BaO₆Ru₂Sr (space group Fm-3m)
functional: PET-OMat-S (machine-learned potential)
lowest optical phonon at the zone centre (negative if imaginary): -139.3 cm⁻¹

GeO (germanium(II) oxide), sheet
functional: DFT-PBE
mean distance to the nearest neighbour: 1.928 Å
height between the outermost atoms: 2.413 Å
lattice constant a: 3.234 Å
mean distance from the Ge site to its 5 nearest neighbours: 2.256 Å

ordered Sn₀.₂₅Si₀.₇₅O₂ (space group Immm)
functional: SevenNet-l3i5 (machine-learned potential)
lowest optical phonon at the zone centre (negative if imaginary): 88.14 cm⁻¹

beta-gallium(II) selenide, +1.6% biaxial strain in the (0001) plane, other dimensions held
functional: PBE+D3(BJ)
lowest optical phonon at the zone centre (negative if imaginary): 18.05 cm⁻¹

KTiH3 (space group Pm-3m)
functional: DFT-PBE
remark: not the ground state
volume: 12.7 Å³/atom

tetragonal barium dioxide
functional: GW (G₀W₀@PBE)
calculated band gap: 3.90 eV

Ru3Ir (space group Pmm2)
functional: DFT-PBEsol
density of states within about 0.2 eV of the Fermi level: 0.818 states/eV per atom

BiKO₂ (space group R-3m)
functional: HSE06@PBE
calculated band gap: 1.88 eV

AsLaP₂ (space group C2/m), -1.5% biaxial strain in the (010) plane
functional: DFT-PBEsol
longest distance from P to its first shell of neighbours: 2.426 Å
strain normal to the (010) plane: 1.555 %

Y2Ga3N5 (space group Immm)
functional: DFT-PBE
remark: doubtful: it includes the strain energy of another functional's geometry
formation energy: -0.55 eV/atom

cubic dititanium carbide, +1% biaxial strain in the (001) plane
functional: GFN1-xTB (tight binding)
volume: 12.8 Å³/atom

Al₂N₃Sc (space group P6₃mc), +3.38% shear strain between [1-100] and [11-20]
functional: DFT-r2SCAN
remark: without LO-TO splitting
highest zone-center phonon frequency: 840 cm-1

BiLaO₆Ru₂ (space group R32)
functional: DFT-r2SCAN
density of states within about 0.2 eV of the Fermi level: 0.444 states/eV per atom
spin polarisation near the Fermi level: -99.52 %
largest spin moment on one atom: 0.772 μB

ZrGeO4 (space group I-4m2)
functional: MACE-MPA-0 (machine-learned potential)
formation energy: -2.54 eV/atom

Cs₂F₃Rb (space group I4/mmm), -1.2% biaxial strain in the (110) plane
functional: PBE0@PBE
calculated smallest direct gap: 8.181 eV

AlAsBN (space group R3m)
functional: DFT (LDA)
remark: without LO-TO splitting
highest zone-center phonon frequency: 909 cm-1

CGe₃Si₄ (space group P-43m)
functional: MS2
density of states at the Fermi level: 0.029 states/eV per atom

RhRu (space group Pm-3m)
functional: DFT-PBEsol
volume: 13.8 Å³/atom

S₄Zr₃ (space group Cmmm), +3% biaxial strain in the (100) plane, other dimensions held
functional: DFT-PBE
calculated band gap: 0.00 eV

ordered AlAs₀.₅Sb₀.₅ (space group P-4m2), +1% uniaxial strain along [110]
functional: PET-MAD-S 1.6 (machine-learned potential)
energy relative to the unstrained cell: 0.513 meV/atom
uniaxial stress, positive in tension: 0.616 GPa

AlFeLa₂O₆ (space group R-3)
functional: DFT-PBE
remark: doubtful: it includes the strain energy of another functional's geometry
formation energy: -2.78 eV/atom

O₆Si₂Ti (space group C222), +2% uniaxial strain along [100], other dimensions held
functional: DFT-PBEsol
mean distance to the nearest neighbour: 1.650 Å
shortest distance from Si to its first shell of neighbours: 1.629 Å
longest distance from Si to its first shell of neighbours: 1.633 Å

HfVSn2S8 (space group C2/m)
functional: DFT-HSE06
largest spin moment on one atom: 0.954 μB

S₃Se₃Sn₂V (space group P3m1)
functional: PBE+D3(BJ)
volume: 22.1 Å³/atom

HfO₆Pb₂Ti (space group Pmm2)
functional: DFT-PBE
volume: 13.9 Å³/atom

BrNaPSc (space group R3m)
functional: MACE-MPA-0 (machine-learned potential)
bulk modulus: 36 GPa

TaSi2C3 (space group P3m1), -1.6% biaxial strain in the (0001) plane
functional: DFT-r2SCAN
density of states within about 0.4 eV of the Fermi level: 0.198 states/eV per atom
energy relative to the unstrained cell: 9.303 meV/atom
mean in-plane stress, positive in tension: -8.050 GPa

Ir3Ge7-type trimolybdenum heptaantimonide, at 4 GPa
functional: PW91
remark: doubtful
density of states within about 0.4 eV of the Fermi level: 0.719 states/eV per atom

C₇Ge₅ (space group P3m1), -2% biaxial strain in the (0001) plane
functional: rVV10
volume: 11.5 Å³/atom

CaO₂TeTi (space group P3m1)
functional: DFT-r2SCAN
density of states within about 0.2 eV of the Fermi level: 0.145 states/eV per atom

NbSi₄Ti (space group F222), +1% biaxial strain in the (100) plane
functional: MACE-MPA-0 (machine-learned potential)
energy relative to the unstrained cell: 3.625 meV/atom
mean in-plane stress, positive in tension: 3.920 GPa

Li₂NbO₆V (space group R-3)
functional: PET-OMAD-S (machine-learned potential)
volume: 9.8 Å³/atom